Calculated properties

crystal, symmetry, system, method, remark, mean phonon-defect scattering rate (2 THz) [ns⁻¹], mean phonon-defect scattering rate (3 THz) [ns⁻¹], mean phonon-defect scattering rate (4 THz) [ns⁻¹], mean phonon-defect scattering rate (6 THz) [ns⁻¹], mean phonon-defect scattering rate (8 THz) [ns⁻¹], mean phonon-defect scattering rate (12 THz) [ns⁻¹]
3C-carborundum, "F-43m, No. 216", "potassium replacing carbon (K_C), 1×10²⁰ cm⁻³ of defects in the +3 charge state, neglecting phonon-carrier scattering", r2SCAN + T-matrix and Boltzmann transport, this method missed its lab check on dopants that give free carriers; the defect's scattering is probably a little low, 1.2, 330, 35, 42, 140, 150